{"compound": "M-gadolinium tantalate", "system": "Re incorporated on the Ta sublattice, site fraction 1/4", "method": "hybrid DFT (HSE06)", "calculated E_gap (HOMO-LUMO) [eV]": 2.335, "total spin magnetic moment of the cell [μ_B]": 30, "maximum local spin moment [μ_B]": 6.950}
{"compound": "CdSiN2", "space_group": "Pna21", "system": "C incorporated on the N sublattice (site 2 of 2), site fraction 1/16", "method": "HISS", "calculated E_gap (HOMO-LUMO) [eV]": 1.836, "total spin magnetic moment of the cell [μ_B]": 1, "maximum local spin moment [μ_B]": 0.417}
{"compound": "Ge5Si", "space_group": "P-1", "system": "Ga incorporated on the Ge sublattice (site 5 of 5), site fraction 1/20", "method": "BEEF-vdW", "calculated E_gap (HOMO-LUMO) [eV]": 0.000}
{"compound": "tantalum diselenide", "system": "2D slab", "method": "vdW-DF-cx", "calculated E_gap (HOMO-LUMO) [eV]": 0.000}
{"compound": "In4Al2P5As", "space_group": "Pmm2", "system": "Ti substituting for Al (site 1 of 2), 1 in 4", "method": "HSEsol", "calculated E_gap (HOMO-LUMO) [eV]": 0.919, "maximum local spin moment [μ_B]": 0.854}
{"compound": "ordered Pb3SnSe1.5Te2.5", "space_group": "Amm2", "method": "HSEsol", "calculated E_gap (HOMO-LUMO) [eV]": 0.156}
{"compound": "HfVO4", "space_group": "P2/c", "method": "SCAN0", "calculated E_gap (HOMO-LUMO) [eV]": 3.756, "maximum local spin moment [μ_B]": 1.003}
{"compound": "In6P2AsSb3", "space_group": "Pm", "system": "neutral Sb vacancy defect (site 3 of 3), supercell size: 24 atoms", "method": "hybrid DFT (HSE06)", "calculated E_gap (HOMO-LUMO) [eV]": 0.000}
{"compound": "wurtzite magnesium telluride", "space_group": "P63mc", "system": "W incorporated on the Mg sublattice, site fraction 1/36", "method": "DFT (PBEsol)", "calculated E_gap (HOMO-LUMO) [eV]": 0.000}
{"compound": "AgZnGaSe3", "space_group": "Cm", "system": "neutral Se-on-Ag antisite, supercell size: 36 atoms", "method": "DFT (LDA)", "calculated E_gap (HOMO-LUMO) [eV]": 0.000}
{"compound": "SnPtS2Se2", "space_group": "C2", "system": "Ga incorporated on the Sn sublattice, 25% Ga-doped", "method": "N12", "calculated E_gap (HOMO-LUMO) [eV]": 0.000}
{"compound": "wolframite-type ScTaO4", "space_group": "P2/c", "system": "Pt substituting for Sc, 25% Pt", "method": "mTASK", "calculated E_gap (HOMO-LUMO) [eV]": 0.303}
{"compound": "Mo3VS6Se2", "space_group": "P-6m2", "system": "neutral interstitial H atom, supercell size: 36 atoms", "method": "hybrid DFT (HSE06)", "calculated E_gap (HOMO-LUMO) [eV]": 0.000}
{"compound": "CoGaB2O6", "space_group": "R-3", "system": "neutral O vacancy defect, supercell size: 40 atoms", "method": "DFT (PBEsol)", "calculated E_gap (HOMO-LUMO) [eV]": 0.232}
{"compound": "H2VSeO5", "space_group": "P-1", "method": "DD-PBE0", "calculated E_gap (HOMO-LUMO) [eV]": 3.720, "maximum local spin moment [μ_B]": 0.808}
{"compound": "ordered Hg0.5Zn0.5S0.5Te0.5", "space_group": "P-4m2", "system": "As incorporated on the Te sublattice (next to 4 Hg), site fraction 1/8", "method": "PBEsol0", "calculated E_gap (HOMO-LUMO) [eV]": 0.000, "maximum local spin moment [μ_B]": 0.243}